Calculations on the (001) face of Sr2Au (space group Pnnm) (11.2 Å thick) with HSE06 yield a work function Φ of 2.7 eV.
Calculations on a (001) film of TiPSe (about 12 Å thick (on the ordered crystal's own axes)) with PBEsol yield a work function Φ of 5.0 eV.
With r²SCAN, we obtain for the (001) face of TiVSn (space group I4/mmm) (7.1 Å thick) a work function Φ of 4.2 eV.
Calculations on the (11-20) face of CaIr2O6 (space group P-31m) (7.9 Å thick) with PBEsol (remark: doubtful) yield a work function Φ of 5.7 eV.
With PBEsol, we obtain for the (110) face of V2Pd5 (space group C2/c) (8.7 Å thick) a work function Φ of 4.6 eV.
Calculations on the (001) face of VGe2O6 (space group C2/c) (10.4 Å thick) with HSE12s (remark: doubtful: this k-mesh is coarse for a metal) yield a work function Φ of 6.7 eV.
With v2-sregTM, we obtain for the (110) face of Ir2PdGa3 (space group P4/mmm) (4.1 Å thick) a work function Φ of 5.0 eV.
With PBEsol, we obtain for the (11-20) face of PtPd2Te3Se3 (space group P3m1) (7.8 Å thick) a work function Φ of 4.9 eV.
With PBEsol, we obtain for the (110) surface of Fe3Ni8 (space group C2/m) (9.5 Å film) a work function Φ of 4.6 eV.
With LDA, we obtain for the (11-20) face of NbPtCu (space group P-6m2) (8.6 Å thick) a work function Φ of 4.7 eV.
With rev-vdW-DF2, we obtain for the (010) surface of Sr3ZnIn (space group Cmcm) (10.8 Å film) a work function Φ of 2.6 eV.
With BEEF-vdW, we obtain for the (110) surface of Ca3Pd2Ag (space group P4/mmm) (5.0 Å film) a work function Φ of 2.8 eV.
Calculations on the (110) surface of LaZnAl (space group C2/m) (7.9 Å film) with r²SCAN yield a work function Φ of 3.2 eV.
With r²SCAN, we obtain for the (001) face of GaAl2PAs2 (space group Immm) (17.0 Å thick) a work function Φ of 4.8 eV.
Calculations on the (001) face of Sn4S5 (space group I4/m) (11.1 Å thick) with PBEsol yield a work function Φ of 4.6 eV.
With r2SCAN+rVV10, we obtain for the (110) face of SrSc4Ni5 (space group P4/mmm) (6.8 Å thick) a work function Φ of 3.3 eV.
Calculations on a slab model of the (100) surface of YCo2BGe (film thickness ~7 Å, plane indexed on the ordered lattice, Pt replacing the outermost Co atoms) with HSE12 yield a work function Φ of 4.1 eV.
Calculations on a slab model of the (10-11) surface of PtAg (~9 Å thick ({20-21} of the parent hexagonal lattice), outermost Ag replaced by Au) with r²SCAN yield a work function Φ of 5.1 eV.
With r2SCAN+SOC, we obtain for the (100) surface of ZrTaRu (space group I4mm) (11.1 Å film) a work function Φ of 3.9 eV.
Calculations on the (11-20) face of Ti4SnPN2 (space group P-6m2) (6.2 Å thick) with rev-vdW-DF2 yield a work function Φ of 3.8 eV.
With SG4, we obtain for the (111) surface of La6NiSn2 (space group Fm-3m) (11.7 Å film) a work function Φ of 2.7 eV.
With rVV10, we obtain for the (110) face of half-Heusler ZrNiGe (6.2 Å thick) a work function Φ of 4.2 eV.
Calculations on the (11-20) face of RhAl3 (space group P6_3/mmc) (10.6 Å thick) with MS0 yield a work function Φ of 4.6 eV.
Calculations on the (001) face of FePd5Cu6 (space group Immm) (11.5 Å thick) with r²SCAN yield a work function Φ of 4.8 eV.
Calculations on a (110) film of Sc4Ru3Si (about 9 Å thick (on the ordered crystal's own axes)) with TM yield a work function Φ of 4.2 eV.
With r2SCAN+SOC, we obtain for the (001) surface of La2HfZrPt2 (space group Ibam) (9.3 Å film) a work function Φ of 3.0 eV.
Calculations on a slab model of the (11-20) surface of LaAgPb (thickness ~7 Å, Au replacing the outermost Ag atoms) with PBEsol yield a work function Φ of 3.8 eV.
Calculations on the (100) face of La3AlO (space group Cmcm) (7.6 Å thick) with MS-PBEl yield a work function Φ of 2.0 eV.
Calculations on the (110) face of Ti3Mo2Al (space group P4/mmm) (9.1 Å thick) with HSE06 yield a work function Φ of 4.6 eV.
With GAM, we obtain for the (110) surface of WPd3Cu2 (space group P4/mmm) (3.9 Å film) a work function Φ of 4.6 eV.
With r2SCAN+SOC, we obtain for the (11-20) face of Ba2PtCu (space group R3m) (4.4 Å thick) a work function Φ of 2.5 eV.
Calculations on the (110) face of V3W6Cr2 (space group C2/m) (4.2 Å thick) with r2SCAN+rVV10 yield a work function Φ of 4.7 eV.